We ran r2SCAN on Na<sub>2</sub>O<sub>5</sub>Si<sub>2</sub> (space group P4/mmm) and found that its electron effective mass is 0.42 m_e.
We ran PBEsol on PbSrSn2O6 (space group P4/mmm) and found that its electron effective mass is 0.23 m_e.